Simulation summary

Q: What does r2SCAN+U+rVV10 shifted to the HSE06 gap give for triclinic CsSn₂VBr₈ in No. 2?
A: The refractive index n (λ → ∞) is 2.09, the ε_inf is 4.37, the refractive index n (λ = 589 nm) is 2.29, the long-wavelength birefringence is 0.114, the birefringence at 589 nm is 0.365 and the E_onset (direct absorption, α = 1/μm) is 2.02 eV.

Task: estimate the r²SCAN result for tetragonal VNi₁₄Ga in No. 123.
Answer: vanadium site moment -0.67 μB